Crystal; Case; Functional; Remark; 0/-1 trap level above the valence band edge of amorphous InGaZn4O7 [eV]
O interstitial near the amorphous HfO2/amorphous InGaZn4O7 interface; interface 2, depth 1.6 Å (a-HfO2), coordinated by 1 O at charge +2 and by 1 Hf, 1 In, 2 Zn at charge -2; r2SCAN; "one site in one model; a metastable level in HSE06; the defect moves or rebonds away from this site; its depth differs with its charge; the same calculation in HSE06 missed its lab check"; 1.32
C on O's site with added H near the interface of amorphous Al2O3 on amorphous InGaZn4O7; 1.9 Å into the amorphous InGaZn4O7 from interface 1; HISS; "one site in one model; the glass itself may hold the carrier; the passivant doesn't stay bonded at the defect; includes a wider rearrangement of the stack; the same calculation in HSE06 missed its lab check"; 3.06